LDA predicts that a 5-layer stack of MoS2 in AbA BaB AcA CaC AcA stacking (sites lettered from the bottom, anions in capitals) (remark: not checked against measurements; the LDA lacks long-range dispersion) has an interlayer binding energy (per interface) of 12.80 meV/Å². rev-vdW-DF2//r²SCAN+rVV10 gives a neutral As atom on Si's site in clean Si(001)-(2×1) with its surface layer replaced by Sb (surface supercell of 2.36 nm²) (remark: r2SCAN+rVV10 missed its lab check; includes a rearrangement of the surface) a segregation energy from the ninth atomic layer to the third atomic layer (under a dimer row) (negative if favourable) of 0.02 eV. r2SCAN gives an O vacancy (charge +1; the missing O was bonded to 2 In, 1 Ga and 1 Zn; nearest metals Ga at 1.9 Å, Zn at 2.0 Å, In at 2.2 Å, In at 2.3 Å and Ga at 3.7 Å) in amorphous InGaZnO4 quenched at 270 K/ps (remark: not checked against measurements; a learned potential made the glass; it may ionize in a larger cell; this form is never the stable one in HSE06) a standard deviation of the whole ESR pattern from In, Ga and H hyperfine splittings of 179.5 mT, a standard deviation of the whole ESR pattern from In, Ga and H hyperfine splittings (without the nucleus that adds most) of 99.3 mT and a participation ratio of the spin (as a share of a cell of about 170 atoms) of 0.178. scalar-relativistic r²SCAN gives the Nb + W system (two neutral atoms in free space) (μ < 0 if W is δ−, lowest-energy electronic solution found) a dipole moment (0.8 Å apart) of -2.21 D, a dipole moment (0.9 Å apart) of -1.52 D, a dipole moment (1 Å apart) of -1.57 D, a dipole moment (1.1 Å apart) of -1.83 D, a dipole moment (1.2 Å apart) of -2.14 D and a dipole moment (1.3 Å apart) of -2.44 D.